Calculated properties

* Cd3ZnTe4 (space group I-42m), substitutional copper impurity at the cadmium site: the study of a defect (r²SCAN+rVV10, against HSE06's band edges) defect's formation energy in mid-gap, under the growth that favours it 0.17 eV, defect's formation energy in mid-gap on its cheapest site, under the growth that favours it 0.17 eV
* Mg2InN (space group P63/mmc), neutral N vacancy: r2SCAN meta-GGA change of the net moment by a vacancy 0.00 μB
* Ti2GeO6 (space group P4_2/mnm): HSE06 hybrid DFT calculated least direct gap 2.98 eV
* PbZrO3 (space group Pbam), interstitial C: r2SCAN meta-GGA binding energy of one added C atom -4.61 eV, volume that one added C atom takes up 10.2 Å³, change of the cell's net moment with one C atom added 0.00 μB
* Tc4Fe3Ga2 (space group P-1), no spin: r2SCAN meta-GGA density 10.04 g/cm³, cohesive energy 4.74 eV/atom, states at Fermi level 1.101 per eV per atom
* Ca3CoC4 (space group C2/m): r2SCAN meta-GGA formation energy -0.14 eV/atom
* dilanthanum trisulfide (space group Pnma): a fit to the RPA's screening (on r²SCAN's bands) inverse range of the screening 1.31 Å⁻¹
* Nb2Mo3Ga3 (space group P6_3/mcm): r2SCAN meta-GGA volume 15.9 Å³/atom